Computed values

Within transition-state theory on rev-vdW-DF2//r2SCAN+rVV10, the etch step (*Si)2(*SiH)Si(OH) + H2O(g) → (*Si)(*SiH)Si(OH)2 + *SiH (H2O breaking the Si-Si back bond) on Si(100)-(2×1) with one OH and one H on each dimer, all OH on the same side of the dimer row (1.18 nm² cell) (remark: r2SCAN+rVV10 missed its lab check on barriers) is found to have a log10 of the rate of crossing the barrier in s⁻¹ (from the gas at 1 Torr, per free site, 25 °C) of -13.7, a log10 of the rate of crossing the barrier in s⁻¹ (from the gas at 1 Torr, per free site, 250 °C) of -7.1, a log10 of the rate of crossing the barrier in s⁻¹ (from the gas at 1 Torr, per free site, 600 °C) of -3.4, a log10 of the rate constant of crossing the barrier in s⁻¹ (from the adsorbed state, 25 °C) of -13.0, a log10 of the rate constant of crossing the barrier in s⁻¹ (from the adsorbed state, 250 °C) of -2.1 and a log10 of the rate constant of crossing the barrier in s⁻¹ (from the adsorbed state, 600 °C) of 3.6. The reaction O-AlMe(OiPr)* + H2O → O-Al(OH)(OiPr)* + CH4 (co-reactant's ligand exchange; following O-H* + AlMe2(OiPr) → O-AlMe(OiPr)* + CH4; the grafted Al is bonded to one O and one OH of the surface) on silanol-terminated SiO2(101) in the α-cristobalite structure, αOH = 4.9 OH/nm² (single silanols only) (1.63 nm² cell) was studied in transition-state theory on ωB97M-V//r2SCAN+rVV10 with a CCSD(T) cluster correction (remark: r2SCAN+rVV10 missed its lab check on barriers; a lower path may exist), where its log10 of the rate of crossing the barrier in s⁻¹ (from the gas at 1 Torr, per free site, 100 °C) equals -5.1, its log10 of the rate of crossing the barrier in s⁻¹ (from the gas at 1 Torr, per free site, 200 °C) equals -3.6, its log10 of the rate of crossing the barrier in s⁻¹ (from the gas at 1 Torr, per free site, 300 °C) equals -2.6, its log10 of the rate of crossing the barrier in s⁻¹ (from the gas at 1 Torr, per free site, 400 °C) equals -1.9, its log10 of the rate constant of crossing the barrier in s⁻¹ (from the adsorbed state, 100 °C) equals -3.9 and its log10 of the rate constant of crossing the barrier in s⁻¹ (from the adsorbed state, 200 °C) equals -0.3.